DFT results

r2SCAN gives CaAgSi3 in #107 a formation energy per atom of -0.1 eV per atom.
r2SCAN+SOC gives In2BiSbS4 in #10 a formation energy per atom of -0.3 eV per atom.
TM predicts that NbCu4 in #87 has a formation energy per atom of 0.1 eV per atom.
r2SCAN predicts that AlPS2TeSe in P1 (1 + 1 superlattice) has a formation energy per atom of -0.5 eV per atom.
r2SCAN gives SnSiO4 in P2/c a formation energy per atom of -2.3 eV per atom.
optB88-vdW predicts that CsAuHgTe2 in #67 has a formation energy per atom of -0.5 eV per atom.
vdW-DF2 predicts that Ba2ScAsO6 in #225 has a formation energy per atom of -2.9 eV per atom.
PET-MAD-S 1.6 (machine-learned potential) gives Hg2Zn3S3Se2 in R3m a formation energy per atom of -0.6 eV per atom.